## tetragonal TiPd9In2 [P4/mmm, No. 123]
DFT-r2SCAN results
number of electrons in occupied 3d states per Ti atom: 2.6
Ti 3d-band center vs. EF (occupied states): -2.46 eV
number of electrons in occupied 4d states per Pd atom: 9.3
Pd 4d-band center vs. EF (occupied states): -2.69 eV
number of electrons in occupied 5s states per In atom: 1.2
In 5s-band center vs. EF (occupied states): -5.77 eV

## monoclinic Sr5Sn4 [C2/m, No. 12]
DFT-r2SCAN results
number of electrons in occupied 5s states per Sn atom: 1.6
Sn 5s-band center vs. EF (occupied states): -7.25 eV
number of electrons in occupied 5p states per Sn atom: 3.8
Sn 5p-band center vs. EF (occupied states): -1.90 eV

## rhombohedral In2Nb6VCl18 [R-3, No. 148]
r²SCAN+U results
number of electrons in occupied 5s states per In atom: 2.0
In 5s-band center vs. VBM (occupied states): -3.66 eV
number of electrons in occupied 5p states per In atom: 0.6
number of electrons in occupied 4d states per Nb atom: 3.7
Nb 4d-band center vs. VBM (occupied states): -3.27 eV
number of electrons in occupied 3d states per V atom: 3.5

## tetragonal Ac3MoN5 [I4/mcm, No. 140]
DFT-r2SCAN results
number of electrons in occupied 2p states per N atom: 3.9
N 2p-band center vs. VBM (occupied states): -2.77 eV

## tetragonal TiTa4Ir5 [P4/mmm, No. 123]
DFT-r2SCAN results
number of electrons in occupied 3d states per Ti atom: 2.8
Ti 3d-band center vs. EF (occupied states): -3.05 eV
number of electrons in occupied 5d states per Ta atom: 3.9
Ta 5d-band center vs. EF (occupied states): -2.95 eV
number of electrons in occupied 5d states per Ir atom: 7.9
Ir 5d-band center vs. EF (occupied states): -3.51 eV

## LiRhTiO4 [Imma]
DFT-r2SCAN results
number of electrons in occupied 4d states per Rh atom: 7.3
Rh 4d-band center vs. VBM (occupied states): -2.60 eV
number of electrons in occupied 3d states per Ti atom: 1.9
Ti 3d-band center vs. VBM (occupied states): -5.03 eV
number of electrons in occupied 2p states per O atom: 4.9
O 2p-band center vs. VBM (occupied states): -4.38 eV

## Pb2AuNpO8 [C2/m]
DFT-r2SCAN results
number of electrons in occupied 6d states per Np atom: 1.6
Np 6d-band center vs. EF (occupied states): -4.43 eV
number of electrons in occupied 5f states per Np atom: 3.7
Np 5f-band center vs. EF (occupied states): -2.23 eV
number of electrons in occupied 2p states per O atom: 4.7
O 2p-band center vs. EF (occupied states): -3.45 eV

## BaSrMnWO6 [F-43m]
r²SCAN+U results
number of electrons in occupied 2p states per O atom: 5.1
O 2p-band center vs. VBM (occupied states): -3.47 eV

## Sr2AmSbO6 [P21/c]
DFT-r2SCAN results
number of electrons in occupied 6d states per Am atom: 1.3
Am 6d-band center vs. VBM (occupied states): -4.65 eV
number of electrons in occupied 5f states per Am atom: 6.3
Am 5f-band center vs. VBM (occupied states): -0.84 eV
number of electrons in occupied 5s states per Sb atom: 0.7
Sb 5s-band center vs. VBM (occupied states): -9.49 eV

## trigonal Ba2Pd4InGe [P-3m1, No. 164]
DFT-r2SCAN results
number of electrons in occupied 5p states per In atom: 2.3
In 5p-band center vs. EF (occupied states): -2.61 eV
number of electrons in occupied 4s states per Ge atom: 1.5
Ge 4s-band center vs. EF (occupied states): -8.75 eV
number of electrons in occupied 4p states per Ge atom: 3.2
Ge 4p-band center vs. EF (occupied states): -2.81 eV

## monoclinic La2Ni3Si2 [P21/c, No. 14]
DFT-r2SCAN results
number of electrons in occupied 3p states per Si atom: 3.1
Si 3p-band center vs. EF (occupied states): -3.04 eV

## tetragonal HfPdAg [I4mm, No. 107]
DFT-r2SCAN results
number of electrons in occupied 5d states per Hf atom: 3.0
Hf 5d-band center vs. EF (occupied states): -2.77 eV
number of electrons in occupied 4d states per Pd atom: 9.2
Pd 4d-band center vs. EF (occupied states): -3.57 eV
number of electrons in occupied 4d states per Ag atom: 9.7
Ag 4d-band center vs. EF (occupied states): -5.65 eV

## Sc6AlBi2 [P-62m]
DFT-r2SCAN results
number of electrons in occupied 3d states per Sc atom: 1.9
Sc 3d-band center vs. EF (occupied states): -1.51 eV
number of electrons in occupied 3p states per Al atom: 2.9
Al 3p-band center vs. EF (occupied states): -1.84 eV
number of electrons in occupied 6s states per Bi atom: 1.6
Bi 6s-band center vs. EF (occupied states): -11.71 eV

## rhombohedral YRuRh2Ga4 [R-3m, No. 166]
DFT-r2SCAN results
number of electrons in occupied 4d states per Y atom: 2.0
Y 4d-band center vs. EF (occupied states): -2.14 eV
number of electrons in occupied 4d states per Ru atom: 7.6
Ru 4d-band center vs. EF (occupied states): -2.34 eV
number of electrons in occupied 4d states per Rh atom: 8.4
Rh 4d-band center vs. EF (occupied states): -2.62 eV

## cubic UPt4Au [F-43m, No. 216]
DFT-r2SCAN results
number of electrons in occupied 5d states per Au atom: 9.7
Au 5d-band center vs. EF (occupied states): -3.98 eV

## orthorhombic La2GdMg3Rh2Pt [Amm2, No. 38]
DFT-r2SCAN results
number of electrons in occupied 5d states per La atom: 2.4
La 5d-band center vs. EF (occupied states): -2.20 eV
number of electrons in occupied 4f states per La atom: 0.2
La 4f-band center vs. EF (occupied states): -1.78 eV
number of electrons in occupied 5d states per Gd atom: 2.2
Gd 5d-band center vs. EF (occupied states): -2.18 eV

## tetragonal Pd2NbGa [P4/mmm, No. 123]
DFT-r2SCAN results
number of electrons in occupied 4d states per Pd atom: 9.2
Pd 4d-band center vs. EF (occupied states): -3.92 eV
number of electrons in occupied 4d states per Nb atom: 4.2
Nb 4d-band center vs. EF (occupied states): -2.21 eV
number of electrons in occupied 4s states per Ga atom: 1.0
Ga 4s-band center vs. EF (occupied states): -7.71 eV

## monoclinic Y20Ge12C [P2/m, No. 10]
DFT-r2SCAN results
number of electrons in occupied 4d states per Y atom: 2.0
number of electrons in occupied 4s states per Ge atom: 1.4
Ge 4s-band center vs. EF (occupied states): -8.35 eV
number of electrons in occupied 4p states per Ge atom: 3.2
Ge 4p-band center vs. EF (occupied states): -2.13 eV
number of electrons in occupied 2p states per C atom: 3.3

## orthorhombic Zr2Rh5Ga [Pbam, No. 55]
DFT-r2SCAN results
number of electrons in occupied 4p states per Ga atom: 2.3
Ga 4p-band center vs. EF (occupied states): -3.28 eV

## K2TlPaTe4 [P2/m]
r²SCAN+rVV10 results
number of electrons in occupied 5f states per Pa atom: 1.7
Pa 5f-band center vs. VBM (occupied states): -1.21 eV
number of electrons in occupied 5s states per Te atom: 1.7
Te 5s-band center vs. VBM (occupied states): -10.40 eV
number of electrons in occupied 5p states per Te atom: 4.5
Te 5p-band center vs. VBM (occupied states): -1.91 eV

## LaZn3As3 [Ama2]
DFT-r2SCAN results
number of electrons in occupied 5d states per La atom: 2.0
number of electrons in occupied 4f states per La atom: 0.2
La 4f-band center vs. VBM (occupied states): -1.78 eV
number of electrons in occupied 3d states per Zn atom: 10
Zn 3d-band center vs. VBM (occupied states): -7.33 eV
number of electrons in occupied 4s states per As atom: 1.7

## WMo2Te6 [P-6m2]
r²SCAN+rVV10 results
number of electrons in occupied 5p states per Te atom: 4.1
Te 5p-band center vs. VBM (occupied states): -3.12 eV

## tetragonal Bi3O2Se3 [I4/mmm, No. 139]
r²SCAN+rVV10 results
number of electrons in occupied 4p states per Se atom: 4.5
Se 4p-band center vs. VBM (occupied states): -2.53 eV

## triclinic C13H6CrO5 [P-1, No. 2]
r²SCAN+rVV10 results
number of electrons in occupied 2p states per O atom: 4.5
O 2p-band center vs. VBM (occupied states): -5.05 eV